First-principles data

vdW-DF-cx predicts that Zr$_6$AuBi$_2$ (space group #189) has a lowest optical phonon at the zone centre (negative if imaginary) of 74.33 cm⁻¹.